Simulation summary

1. Pb3CdSe2Te2 [R3m]: PBEsol hole effective mass mh* harmonically averaged over directions 0.267 m_0, shear modulus (VRH average) 20.68 GPa, Young's modulus (Voigt–Reuss–Hill average) 54.79 GPa, elastic stiffness coefficient c11 77.27 GPa, elastic stiffness coefficient c12 38.62 GPa
2. LiMgAuSe2 [Pccm]: PBEsol softest optical mode frequency at q = 0 (negative if unstable) 29.33 cm^-1, relative permittivity εr (electronic contribution, averaged over directions) 7.022, mean long-wavelength refractive index 2.650
3. BaCuGa [P-6m2], on the lattice of BaPdGa: SevenNet-l3i5 (machine-learned potential) (remark: without LO-TO splitting) highest-frequency Γ mode without LO–TO splitting 120 cm^-1
4. ZnAg3Zr4Bi4 [I4mm]: PET-OMat-S (machine-learned potential) shear modulus (VRH average) 25.46 GPa, Young's modulus (Voigt–Reuss–Hill average) 67.43 GPa, elastic stiffness coefficient c11 96.18 GPa, elastic stiffness coefficient c12 48.68 GPa, elastic stiffness coefficient c13 44.87 GPa, elastic stiffness coefficient c33 106.7 GPa
5. LaYO2H2 [P-4m2], 1 + 1 superlattice: SG4 Debye characteristic temperature from elastic data 485.3 K
6. Ag2CuSn [Pmmm]: PBEsol mass per unit volume 9.823 g/cm3, mean nearest-neighbour distance 2.835 Å, lattice parameter a 3.986 Å, b 4.032 Å, c 4.186 Å, ⟨dNN⟩ (Sn site, 12-fold coordination) 2.877 Å
7. Rb4AuCl3 [Pm-3m], on the lattice of K4AuCl3: HSE06 mean nearest-neighbour distance 3.241 Å, ⟨dNN⟩ (Rb site, 6-fold coordination) 3.241 Å
8. Cs3KRb2Au3Cl3 [Cm]: optB88-vdW (remark: doubtful) hole effective mass mh* harmonically averaged over directions 3.611 m_0
9. SrSnC [P4/nmm]: TM mean density of states in a window of roughly ±0.2 eV centred on EF 0.351 states/eV per atom
10. HfPtPdCu [I-4m2], +2.4% biaxial strain in the (001) plane, other dimensions held: rMS-RPBEl calculated band-gap energy 0.00 eV
11. PdZr2 [I4/mcm]: r2SCAN softest optical mode frequency at q = 0 (negative if unstable) 104.7 cm^-1
12. Heusler NbCo2Al [Fm-3m]: MACE-MPA-0 (machine-learned potential) cell volume per atom 13.0 A^3/atom
13. WAg2Cu [P4/mmm]: PET-OMat-S (machine-learned potential) cell volume per atom 15.6 A^3/atom
14. Co2Pt2Al [C2/m]: vdW-DF-C09 (remark: doubtful: it includes the strain energy of another functional's geometry) E_f -0.38 eV/atom
15. Hf4W [I4/m]: GAM calculated band-gap energy 0.00 eV
16. Mo2RuNi [I4/mmm]: LDA mean density of states in a window of roughly ±0.2 eV centred on EF 0.548 states/eV per atom, ⟨vF⟩ 6.172 10⁵ m/s